* Li15CuNb2O15 in C2/m, No. 12: r²SCAN enthalpy of formation -2.1 eV atom⁻¹